Computed values

Within PBEsol, orthorhombic V5Ag (No. 65) is found to have a frequency of the lowest Γ-point optical mode (negative values denote imaginary frequencies) of 116.1 cm^-1, a λ of 0.524 and an electronic mean free path at T = 300 K of 3.080 nm.